At the r2SCAN level, the (101) facet of CeGe3Rh (I4mm) shows a γ_surf of 1.19 J/m2. According to r2SCAN, the (151) facet of CoPtTi (Cmcm) has a γ_surf of 2.16 J/m2. At the the study of doping limits (r²SCAN+rVV10, against HSE06's band edges) level, chalcopyrite As2SnZn shows an EF − EV at the p-type doping limit of -0.28 eV and a CBM energy minus n-type Fermi-level pinning energy of -0.28 eV. According to r2SCAN, CuLuO3 (Pnma) has a net magnetic moment μ of 0.00 Bohr magnetons per atom. According to r²SCAN+rVV10, Ba3Ag4Sn4 (Immm) has a mean atomic volume of 28.2 Å³/atom. According to r²SCAN+rVV10, WIn16Ga15Sb32 (I-4m2) (remark: the magnetic order is undecided) has a maximum on-site magnetic moment of 0.64 Bohr magnetons, a magnetisation μ0M of 0.00 T, an absolute spin polarisation at the Fermi level of 0.00 % and a magnetic energy difference ΔE = E_other − EFM (lowest-energy other order) of -1 meV per magnetic atom. At the r2SCAN level, the (100) facet of BiK3Se3 (P213) shows a ΔE_ads of undissociated H2 at the r²SCAN level of -0.06 eV. At the r²SCAN, against HSE06's band edges level, As_{O} in LaO4Y (Cm) shows an EC − ED of 3.33 eV, an acceptor ionisation energy (EA − EV) of 5.07 eV and a distance of the deepest charge transition level from the closer band edge of 2.19 eV. At the r2SCAN level, the (0001) facet of D019 GaTi3 (P63/mmc) shows a workfunction of 4.25 eV. At the r2SCAN level, InNY2 (Cmcm) (remark: the magnetic order is undecided) shows a net magnetic moment μ of 0.15 Bohr magnetons per atom. At the r2SCAN level, AlCdCuS3 (C2221) shows a largest principal effective mass of holes of 2.99 mₑ, a vertical energy spacing from the valence band edge to the next band below of 0.39 eV, a smallest energy separation to the next band among states near the valence band maximum of 0.05 eV and a magnitude of the exchange splitting of the valence band edge of 0.00 eV. According to r2SCAN, Ag20Au15V (Pmm2) has a computed band gap of 0.00 eV.